{"compound": "gas-phase pre-insertion complex of BBr3 and SiH2 leading to BBr2SiH2Br", "system": "singlet state", "method": "PBE0-D3(BJ)//ωB97X-D3(BJ)", "remark": "not checked against measurements", "H_rel (298 K, separated reactants as zero) [kJ mol⁻¹]": -112.1}
{"compound": "the product complex of the gas-phase abstraction Nb(CH3)3Cl2 + H → Nb(CH3)3Cl + HCl", "system": "doublet", "method": "r²SCAN-D4//ωB97X-D3(BJ)", "remark": "not checked against measurements", "H_rel (298 K, separated reactants as zero) [kJ mol⁻¹]": -33.5}